At the r²SCAN with spin–orbit coupling level, trigonal SrZn2N2 (P-3m1) (remark: The undoped crystal's own electrons and holes change the coefficient by 10 μV/K or more up to 10¹⁸ per cm³ at 900 K, and the second set's often at heavier doping and lower temperature too. Those values hang on the gap, and on giving electrons and holes the same relaxation time. r2SCAN usually makes a gap too narrow. HSE06 gives these bands a gap of 1.65 eV) shows a Seebeck coefficient α at 600 K without doping of -545 μV K⁻¹ and a Seebeck coefficient α at 900 K without doping of -353 μV K⁻¹.

According to r²SCAN+U, Ba2CoSbO6 (I4/mmm) has a Ba-projected mean phonon frequency of 117 cm^-1, a Co-projected mean phonon frequency of 212 cm^-1, a Sb-projected mean phonon frequency of 235 cm^-1 and an O-projected mean phonon frequency of 379 cm^-1.

According to r²SCAN+rVV10, tetragonal RbCaAs (P4/nmm) has an average on-site harmonic force constant for rubidium of 21 N/m, an average on-site harmonic force constant for calcium of 85 N/m and an average on-site harmonic force constant for arsenic of 73 N/m.

According to r²SCAN+rVV10, tetragonal LiBiO2 (P4/nmm) (remark: has imaginary modes; without LO-TO splitting) has a top zone-centre optical mode of 697 cm^-1.